Calculated properties

Crystal  Symmetry  Case  Method  Remark  Result
ilmenite-type CuVO3  R-3  Si replacing vanadium (Si_V), under the most favorable growth conditions for the defect  r2SCAN with HSE06 band edges  -  energy of formation for net charge 0 with the electron chemical potential at the VBM 2.12 eV; energy of formation for net charge -1 with the electron chemical potential at the VBM 2.22 eV
defect chalcopyrite zinc selenogallate  -  Zn monovacancy (V_Zn), under the most favorable growth conditions for the defect  r2SCAN with HSE06 band edges  -  energy of formation for net charge +2 with the electron chemical potential at the VBM 1.29 eV; energy of formation for net charge -1 with the electron chemical potential at the VBM 2.16 eV; energy of formation for net charge -2 with the electron chemical potential at the VBM 3.26 eV
two-layer pseudowollastonite (monocalcium silicate)  -  F replacing O (F_O), 8f position, fractional coordinates 0.23, 0.4, 0.39, synthesis conditions most favouring the defect  r2SCAN with HSE06 band edges  -  energy of formation for net charge +1 with the electron chemical potential at the VBM -3.15 eV; energy of formation for net charge 0 with the electron chemical potential at the VBM 2.30 eV; energy of formation for net charge -1 with the electron chemical potential at the VBM 6.79 eV
orthorhombic IrPTe  Pbca  O replacing P (O_P), under the most favorable growth conditions for the defect  r2SCAN with HSE06 band edges  -  energy of formation for net charge +1 with the electron chemical potential at the VBM 1.97 eV; energy of formation for net charge 0 with the electron chemical potential at the VBM 3.01 eV; energy of formation for net charge -1 with the electron chemical potential at the VBM 4.20 eV; energy of formation for net charge -2 with the electron chemical potential at the VBM 6.01 eV; energy of formation for net charge -3 with the electron chemical potential at the VBM 7.97 eV
orthorhombic HgZn3Se4  Pmn21  Se on the Zn site (Se_Zn), at (0, 0.83, 0.49) on Wyckoff site 2a, growth optimized to form this defect  r2SCAN+rVV10 with HSE06 band edges  -  energy of formation for net charge +2 with the electron chemical potential at the VBM 0.90 eV; energy of formation for net charge +1 with the electron chemical potential at the VBM 1.10 eV; energy of formation for net charge 0 with the electron chemical potential at the VBM 1.53 eV; energy of formation for net charge -1 with the electron chemical potential at the VBM 2.98 eV; energy of formation for net charge -2 with the electron chemical potential at the VBM 4.20 eV
tetragonal BaCuSeF  P4/nmm  Ba on the Cu site (Ba_Cu), under the most favorable growth conditions for the defect  r2SCAN with HSE06 band edges  further charges may be stable  energy of formation for net charge +1 with the electron chemical potential at the VBM 3.24 eV; energy of formation for net charge -1 with the electron chemical potential at the VBM 7.57 eV
cubic In7GeIrO8  F-43m  In monovacancy (V_In), 24g position, fractional coordinates 0.5, 0.25, 0.25, growth environment where the defect forms most readily  r2SCAN with HSE06 band edges  -  energy of formation for net charge -1 with the electron chemical potential at the VBM 4.28 eV; energy of formation for net charge -2 with the electron chemical potential at the VBM 6.65 eV
monoclinic lithium rubidium molybdate  Cc  Rb interstitial (Rb_i), under the most favorable growth conditions for the defect  r2SCAN with HSE06 band edges  further charges may be stable  energy of formation for net charge +1 with the electron chemical potential at the VBM -3.65 eV
triclinic DyPSe3S  P-1  Zr replacing Dy (Zr_Dy), under the most favorable growth conditions for the defect  r2SCAN+rVV10 with HSE06 band edges  -  energy of formation for net charge +1 with the electron chemical potential at the VBM -0.48 eV
orthorhombic CsCdP3O9  Pnma  H interstitial defect (H_i), under the most favorable growth conditions for the defect  r2SCAN with HSE06 band edges  -  energy of formation for net charge +1 with the electron chemical potential at the VBM -2.01 eV; energy of formation for net charge -1 with the electron chemical potential at the VBM 5.70 eV
Cs3Tb2DyS6  C2/m  Cs vacancy, site 4g at 0 0.33 0, in the growth that favours it most  r2SCAN+rVV10 with HSE06 band edges  further charges may be stable  energy of formation for net charge 0 with the electron chemical potential at the VBM 1.15 eV; energy of formation for net charge -1 with the electron chemical potential at the VBM 1.50 eV
monoclinic Cu2CdGeTe2S2  C2  In replacing Cd (In_Cd), under the most favorable growth conditions for the defect  r2SCAN with HSE06 band edges  -  energy of formation for net charge +1 with the electron chemical potential at the VBM -0.20 eV; energy of formation for net charge 0 with the electron chemical potential at the VBM 0.83 eV; energy of formation for net charge -1 with the electron chemical potential at the VBM 2.32 eV
triclinic K2ZnSb(SH)S3  P-1  Br replacing S (Br_S), 2i site at (0.01, 0.8, 0.29), in equilibrium with the host's decomposition products  r2SCAN with HSE06 band edges  -  energy of formation for net charge +1 with the electron chemical potential at the VBM -0.15 eV; energy of formation for net charge 0 with the electron chemical potential at the VBM 1.83 eV; energy of formation for net charge -1 with the electron chemical potential at the VBM 4.17 eV
tetragonal Cu2BeSiS4  I-42m  Si on the Be site (Si_Be), under the most favorable growth conditions for the defect  r2SCAN with HSE06 band edges  further charges may be stable  energy of formation for net charge -4 with the electron chemical potential at the VBM 12.95 eV
tetragonal Ag2InBS4  I-4  Co replacing In (Co_In), under the most favorable growth conditions for the defect  r2SCAN with HSE06 band edges  -  energy of formation for net charge +2 with the electron chemical potential at the VBM 0.82 eV; energy of formation for net charge 0 with the electron chemical potential at the VBM 0.46 eV; energy of formation for net charge -1 with the electron chemical potential at the VBM 1.29 eV; energy of formation for net charge -2 with the electron chemical potential at the VBM 3.94 eV
cubic MgHg3Se4  P-43m  Ce replacing Hg (Ce_Hg), under the most favorable growth conditions for the defect  r2SCAN+rVV10 with HSE06 band edges  further charges may be stable  energy of formation for net charge +2 with the electron chemical potential at the VBM 0.55 eV; energy of formation for net charge +1 with the electron chemical potential at the VBM 0.49 eV